Calculated properties

| Compound | Space group | Functional | Remark | Result |
|---|---|---|---|---|
| GaScO3 | R3c | PBEsol | - | ρ_calc 5.103 g cm⁻³; mean nearest-neighbor separation 1.960 Å; a 5.166 Å; c lattice constant 13.74 Å; mean Ga–neighbor distance (6 nearest neighbors) 2.021 Å |
| Pb4Pd | Ccce | PBEsol | - | ρ_calc 11.57 g cm⁻³; mean nearest-neighbor separation 2.863 Å; a 6.708 Å; b 12.19 Å; c lattice constant 6.567 Å; mean Pd–neighbor distance (8 nearest neighbors) 2.882 Å |
| RhCo3Ni | Imm2 | PBEsol | - | ρ_calc 10.08 g cm⁻³; mean nearest-neighbor separation 2.418 Å; a 2.529 Å; b 3.502 Å; c lattice constant 12.59 Å; mean Co–neighbor distance (12 nearest neighbors) 2.491 Å |
| Si4GeC3 | P-43m | PBEsol | - | ρ_calc 3.617 g cm⁻³; mean nearest-neighbor separation 1.995 Å; a 4.664 Å; mean Ge–neighbor distance (4 nearest neighbors) 2.212 Å; mean C–neighbor distance (4 nearest neighbors) 1.964 Å |
| CuAu-type In0.5Ga0.5P | - | PBEsol | - | ρ_calc 4.522 g cm⁻³; mean nearest-neighbor separation 2.417 Å; mean Ga–neighbor distance (4 nearest neighbors) 2.382 Å; mean In–neighbor distance (4 nearest neighbors) 2.522 Å |
| Te5Se | C2 | r2SCAN+D3(BJ) | - | ρ_calc 6.023 g cm⁻³; mean nearest-neighbor separation 2.738 Å; a 13.78 Å; b 4.488 Å; c lattice constant 7.628 Å; cell angle beta (conventional cell) 123.0 deg |
| ordered SiTe0.5S1.5 | C2 | PBE | - | ρ_calc 2.924 g cm⁻³; mean nearest-neighbor separation 2.225 Å; a 10.46 Å; b 5.752 Å; c lattice constant 6.137 Å; cell angle beta (conventional cell) 120.6 deg |
| NiFeSi | Cmcm | PBEsol | not the ground state | ρ_calc 7.394 g cm⁻³; mean nearest-neighbor separation 2.345 Å; a 3.893 Å; b 8.443 Å; c lattice constant 3.898 Å; mean Fe–neighbor distance (14 nearest neighbors) 2.568 Å |
| ordered Al0.5Ga0.5P0.5As0.5 | Pm | PBEsol | - | ρ_calc 3.915 g cm⁻³; mean nearest-neighbor separation 2.383 Å; a 5.553 Å; b 3.933 Å; c lattice constant 7.868 Å; cell angle beta (conventional cell) 90.00 deg |
| MoTa3W4 | Pm | r2SCAN | - | ρ_calc 16.81 g cm⁻³; mean nearest-neighbor separation 2.639 Å; a 5.120 Å; b 5.143 Å; c lattice constant 5.154 Å; cell angle beta (conventional cell) 90.04 deg |
| Sn3PbGe4Si4 | P1 | PBEsol | - | ρ_calc 5.230 g cm⁻³; mean nearest-neighbor separation 2.475 Å; a 7.228 Å; b 7.243 Å; c lattice constant 7.264 Å; mean Sn–neighbor distance (4 nearest neighbors) 2.714 Å |
| ordered InSe0.5S0.5 | Pmn21 | PBEsol | - | ρ_calc 5.785 g cm⁻³; mean nearest-neighbor separation 2.568 Å; a 4.038 Å; b 4.465 Å; c lattice constant 10.85 Å; mean S–neighbor distance (3 nearest neighbors) 2.569 Å |
| HfSnGeSi3N8 | Pm | PBEsol | - | ρ_calc 5.381 g cm⁻³; mean nearest-neighbor separation 1.798 Å; a 7.823 Å; b 3.103 Å; c lattice constant 7.949 Å; cell angle beta (conventional cell) 115.1 deg |
| PbHfZr2Ba4O12 | I4/mmm | r2SCAN | - | ρ_calc 7.254 g cm⁻³; mean nearest-neighbor separation 2.266 Å; a 5.965 Å; c lattice constant 16.85 Å; mean Pb–neighbor distance (6 nearest neighbors) 2.154 Å; mean Hf–neighbor distance (6 nearest neighbors) 2.074 Å |
| ordered InSb0.25P0.75 | P-43m | PBE | - | ρ_calc 4.857 g cm⁻³; mean nearest-neighbor separation 2.636 Å; a 6.131 Å; mean Sb–neighbor distance (4 nearest neighbors) 2.782 Å; mean P–neighbor distance (4 nearest neighbors) 2.615 Å |
| NbTa2V3C6 | P-6 | PBEsol | - | ρ_calc 8.505 g cm⁻³; mean nearest-neighbor separation 2.040 Å; a 5.142 Å; c lattice constant 5.796 Å; mean Ta–neighbor distance (6 nearest neighbors) 2.204 Å; mean Nb–neighbor distance (6 nearest neighbors) 2.144 Å |